Calculated properties

compound	symmetry	case	method	remark	result
Na4TiO4	P-1	neutral O interstitial, 36-atom cell, from the pure elements	MACE-MPA-0 (machine-learned potential)	-	defect formation energy 0.0 eV
silica	P6_322, no. 182	Au atom occupying a Si lattice site, site fraction 1/12	evGW@r2SCAN	-	computed occupied-unoccupied gap 4.167 eV
TiLiNaF6	P312, no. 149	-	HSEsol	-	computed bandgap energy 7.0 eV
AuYSi	P6_3mc, no. 186	neutral missing Y atom, 24-atom host supercell, chemical potentials taken from the elemental phases	MS0	-	defect formation energy 4.4 eV
La2Ir2ZnPd	C2/m	-	r²SCAN	-	volume per atom 19 A^3/atom
Pd3Au4Mn2	C2/m, no. 12	-	AM05	not the ground state	computed bandgap energy 0.0 eV
tau-Co23B6	-	Si atom occupying a Co lattice site (next to 3 B), site fraction 1/23	PBEsol	-	substitution energy -0.4 eV
ScMg2SbO6	R3, no. 146	neutral Sb antisite on the Mg site (site 2 of 2), 40-atom host supercell, chemical potentials taken from the elemental phases	PBEsol	-	defect formation energy 6.5 eV
Al2MgSe4	P-42m, no. 111	-	PBEsol	-	computed max. energy gap near E_F 2.028 eV; computed occupied-unoccupied gap 2.028 eV
ordered Ta0.8Nb0.2Ir	P4/mmm, no. 123	-	PET-OMat-S (machine-learned potential)	-	volume per atom 16 A^3/atom
(101)-oriented CoIrGe4 surface	P4/mmm, no. 123	d_slab = 6.6 Å	r2SCAN+rVV10	-	WF 4.8 eV
GaNi5Se8	I-4m2, no. 119	neutral missing Ni atom (6-fold site), 28-atom simulation cell	r²SCAN	-	average outward movement of the atoms coordinating the defect site -0.021 angstrom; maximum atomic displacement in the host lattice 0.216 angstrom